hcp Ni (space group P63/mmc), (0001) surface, 16.1 Å film by WC => density of states within about 0.2 eV of the Fermi level 1.984 states/eV per atom, spin polarisation near the Fermi level -82.66 %, largest spin moment on one atom 0.692 μB
Ni2GeSi (space group Pmn2_1) by DFT (PBE) => density of states within about 0.2 eV of the Fermi level 0.277 states/eV per atom, shear modulus (Hill average) 70.43 GPa, Young's modulus (Hill average) 182.4 GPa
KIn2Ga2 (space group I4/mmm), (100) surface, 11.5 Å film by DFT-LDA (remark: doubtful) => density of states within about 0.2 eV of the Fermi level 0.444 states/eV per atom
Ba2CuO3 (space group Immm), (001) surface, 19.5 Å film by LDA+U (remark: doubtful) => density of states within about 0.2 eV of the Fermi level 0.119 states/eV per atom
FeB, slab model of the (001) surface, thickness: approx. 8 Å by DFT (PBEsol) => density of states within about 0.2 eV of the Fermi level 0.668 states/eV per atom, spin polarisation near the Fermi level -45.18 %, largest spin moment on one atom 1.793 μB
AgAl5 (space group C2/m) by r2SCAN meta-GGA => density of states within about 0.2 eV of the Fermi level 0.337 states/eV per atom
TiGeSi (space group Fdd2), (100)-oriented surface, film thickness 3.7 Å by PW91 => density of states within about 0.2 eV of the Fermi level 0.664 states/eV per atom
TaW2 (space group Fmmm), (001) surface, 13.5 Å film by DFT (PBEsol) => density of states within about 0.2 eV of the Fermi level 0.602 states/eV per atom
CuInAl, slab model of the (110) surface, about 9 Å thick, with thallium in place of the outermost indium by DFT (PBE) (remark: doubtful) => density of states within about 0.2 eV of the Fermi level 0.468 states/eV per atom
CrO2, slab model of the (100) surface, thickness: approx. 9 Å by DFT (PBE) => density of states within about 0.2 eV of the Fermi level 0.358 states/eV per atom, spin polarisation near the Fermi level 100 %, largest spin moment on one atom 1.747 μB
In2AgSn (space group P4/mmm), (110)-oriented surface, film thickness 7.0 Å by DFT (PBE) => density of states within about 0.2 eV of the Fermi level 0.458 states/eV per atom
L12 TaCo3, (111)-oriented surface, film thickness 4.1 Å by WC => density of states within about 0.2 eV of the Fermi level 1.846 states/eV per atom
Ti2NbN3 (space group I4/mmm), (001) surface, 12.8 Å film by DFT-LDA => density of states within about 0.2 eV of the Fermi level 0.476 states/eV per atom
fcc Ti, (001)-oriented surface, film thickness 8.2 Å by DFT (PBEsol) => density of states within about 0.2 eV of the Fermi level 1.656 states/eV per atom
NbWS4 (space group Cm), sheet, 1 layer by optB88-vdW => density of states within about 0.2 eV of the Fermi level 0.461 states/eV per atom
Na2CdPb (space group F-43m), (110)-oriented surface, film thickness 8.0 Å by DFT (PBE) => density of states within about 0.2 eV of the Fermi level 0.471 states/eV per atom
HfN (space group P6_3/mmc), (10-10)-oriented surface, film thickness 10.9 Å by WC => density of states within about 0.2 eV of the Fermi level 0.382 states/eV per atom
Cr2Tl (space group I4/mmm), (100)-oriented surface, film thickness 4.5 Å by DFT (PBE) (remark: doubtful) => density of states within about 0.2 eV of the Fermi level 0.974 states/eV per atom
LaNi2Si2 (space group I4/mmm), (100)-oriented surface, film thickness 6.1 Å by r2SCAN meta-GGA (remark: doubtful) => density of states within about 0.2 eV of the Fermi level 0.557 states/eV per atom
As (space group Cmce), sheet, 3 layers by rev-vdW-DF2 => density of states within about 0.2 eV of the Fermi level 0.044 states/eV per atom
NbWC (space group P3m1), (11-20) surface, 7.7 Å film by DFT-LDA => density of states within about 0.2 eV of the Fermi level 0.769 states/eV per atom
Nb2AsP (space group Imm2) by optB88-vdW (remark: doubtful) => density of states within about 0.2 eV of the Fermi level 0.189 states/eV per atom, mean Fermi velocity 3.047 10⁵ m/s
ZrTiSi2 (space group Pmn2_1) by DFT (PBEsol) => density of states within about 0.2 eV of the Fermi level 0.290 states/eV per atom
Sn5Sb (space group Cm), (010)-oriented surface, film thickness 6.0 Å by rev-vdW-DF2 (remark: doubtful) => density of states within about 0.2 eV of the Fermi level 0.429 states/eV per atom